Computed values

hexagonal tantalum diboride was studied in PBEsol, where its density of states N(E) averaged over approximately EF ± 0.2 eV equals 0.322 states/eV per atom and its average vF equals 8.899 10⁵ m/s.